r2SCAN predicts that the Al-Mg pair (Al(Hf)–Mg(Hf)) in polar orthorhombic hafnium oxide (space group Pca21) (remark: the host may rearrange around Al_Hf–Mg_Hf(-1)) has a metastable transition level ε(-1/-2) measured from the VBM of 0.99 eV.
HSE06 predicts that the Ge-N pair (Ge(Zr)–N(O)) in monoclinic zirconia has a metastable transition level ε(0/-1) measured from the VBM of 1.85 eV, a metastable transition level ε(0/-1) measured down from the CBM of 3.35 eV, a metastable transition level ε(-1/-2) measured from the VBM of 4.42 eV, a metastable transition level ε(-1/-2) measured down from the CBM of 0.79 eV, a metastable transition level ε(-2/-3) measured from the VBM of 3.99 eV and a metastable transition level ε(-2/-3) measured down from the CBM of 1.21 eV.